We ran r²SCAN (CP2K, on a learned potential's structure, mesh ang: 28, transmission mesh ang: 130) on a Σ7(123) grain boundary in Cu with O in hole 1 and found that its resistance-area product is 0.795 fΩ m².

When a (11-23) grain boundary in Ru is calculated with LDA (CP2K, unrelaxed, basis: double-ζ polarised, grid ry: 600, mesh ang: 28, reach ang: 12, transmission mesh ang: 130), the resistance-area product is 0.65 fΩ m².

When the second structural variant of the Σ17(530) grain boundary in copper is calculated with LDA (SIESTA, on a learned potential's structure, single-ζ, transmission mesh ang: 130), the resistance-area product is 0.206 fΩ m².